Computed values

Hf2Zr3Se4Te6 in Cm, two-dimensional (2D) nanosheet, 1-layer slab | rVV10 | density of states within about 0.2 eV of the Fermi energy 0.222 states/eV per atom
(11-20)-oriented TiIr2RhAl4 surface in R-3m, film thickness 10.7 Å | BEEF-vdW (remark: not the ground state) | density of states within about 0.2 eV of the Fermi energy 0.573 states/eV per atom | spin polarization near E_F 15.99 % | highest spin magnetic moment among all atomic sites 0.895 μ_B
LaBi2Sb2 in Cmcm, (010) surface, 13.7 Å film | DFT-PBEsol | density of states within about 0.2 eV of the Fermi energy 0.716 states/eV per atom
(11-20)-oriented Sc3HfSn2C2 surface in P3m1, film thickness 5.0 Å | HISS | density of states within about 0.2 eV of the Fermi energy 0.217 states/eV per atom
(100)-oriented orthorhombic perovskite SrNbO3 surface, film thickness 8.5 Å | HISS | density of states within about 0.2 eV of the Fermi energy 0.219 states/eV per atom
(111)-oriented Y2Ni6B surface in Fm-3m, film thickness 4.5 Å | r2SCAN+rVV10 | density of states within about 0.2 eV of the Fermi energy 0.512 states/eV per atom
Au2Al in Cmc21, (010) surface, 13.3 Å film | DFT-HSE06 | density of states within about 0.2 eV of the Fermi energy 0.229 states/eV per atom
(100)-oriented HgSn3SbAs surface in P2_1/m, film thickness 8.7 Å | DFT-HSE06 | density of states within about 0.2 eV of the Fermi energy 0.308 states/eV per atom
Au3Ag in P63/mmc, (0001) surface, 4.8 Å film | r2SCAN+rVV10 (remark: doubtful) | density of states within about 0.2 eV of the Fermi energy 0.192 states/eV per atom
Ir5InAl4 in P4/mmm, (101) surface, 8.8 Å film | DFT-r2SCAN | density of states within about 0.2 eV of the Fermi energy 0.416 states/eV per atom
(10-10)-oriented YAuSi surface in P-62m, film thickness 18.0 Å | DFT-PBEsol | density of states within about 0.2 eV of the Fermi energy 0.310 states/eV per atom
(10-11)-oriented ZrTi6Sb6 surface in P6/mmm, film thickness 12.9 Å | vdW-DF2 | density of states within about 0.2 eV of the Fermi energy 0.763 states/eV per atom
(110)-oriented Co2NiGa3 surface in P4/mmm, film thickness 5.9 Å | r2SCAN+rVV10 | density of states within about 0.2 eV of the Fermi energy 0.806 states/eV per atom
Nb5Cr4Fe in P4/mmm, (110) surface, 6.5 Å film | DFT-PBEsol | density of states within about 0.2 eV of the Fermi energy 1.164 states/eV per atom | spin polarization near E_F -7.95 % | highest spin magnetic moment among all atomic sites 1.473 μ_B
IrCu3Al6 in P3m1 | OFR2 | density of states within about 0.2 eV of the Fermi energy 0.175 states/eV per atom
RuB, film, in (10-10) orientation,, around 12 Å in thickness | MS0 | density of states within about 0.2 eV of the Fermi energy 0.342 states/eV per atom
(110)-oriented Sc3PdO surface in Cmcm, film thickness 6.4 Å | DFT-PBEsol | density of states within about 0.2 eV of the Fermi energy 0.816 states/eV per atom
(010)-oriented Sr2MgPt2Sn3 surface in Cm, film thickness 6.6 Å | vdW-DF3-opt1 | density of states within about 0.2 eV of the Fermi energy 0.481 states/eV per atom
(010)-oriented Hf2ZrIrAu2Al3 surface in Amm2, film thickness 17.5 Å | r2SCAN+SOC | density of states within about 0.2 eV of the Fermi energy 0.487 states/eV per atom
(110)-oriented Zr2CoGa surface in P2_1/m, film thickness 9.1 Å | DFT (LDA) | density of states within about 0.2 eV of the Fermi energy 1.059 states/eV per atom
Rh5Ni4 in I4/mmm | DFT-r2SCAN | density of states within about 0.2 eV of the Fermi energy 1.065 states/eV per atom | spin polarization near E_F -10.97 % | highest spin magnetic moment among all atomic sites 0.930 μ_B
(100)-oriented LaPtAuAl5 surface in Imm2, film thickness 8.3 Å | r2SCAN+rVV10 (remark: doubtful) | density of states within about 0.2 eV of the Fermi energy 0.395 states/eV per atom
(10-10)-oriented FeNi2 surface in P-62m, film thickness 5.9 Å | HSE12 (remark: doubtful: the cells may be in different spin or electronic states, so their differences needn't come from the stated change) | density of states within about 0.2 eV of the Fermi energy 0.213 states/eV per atom | spin polarization near E_F 17.33 % | highest spin magnetic moment among all atomic sites 3.340 μ_B
(100)-oriented Zr2AuGe2 surface in P4/mbm, film thickness 13.6 Å | DFT (LDA) | density of states within about 0.2 eV of the Fermi energy 0.574 states/eV per atom